Within PBEsol (partly with r²SCAN force constants) + T-matrix and Boltzmann transport, Ge_C in 3C-SiC (F-43m) (neutral, defect concentration 1 × 10²⁰ cm⁻³) (remark: the same calculation in r2SCAN missed its lab check) is found to have an avg. phonon-defect relaxation rate 1/τ_def (f = 2 THz) of 0.59 ns⁻¹, an avg. phonon-defect relaxation rate 1/τ_def (f = 3 THz) of 5.4 ns⁻¹, an avg. phonon-defect relaxation rate 1/τ_def (f = 4 THz) of 62 ns⁻¹, an avg. phonon-defect relaxation rate 1/τ_def (f = 6 THz) of 140 ns⁻¹, an avg. phonon-defect relaxation rate 1/τ_def (f = 8 THz) of 120 ns⁻¹ and an avg. phonon-defect relaxation rate 1/τ_def (f = 12 THz) of 95 ns⁻¹.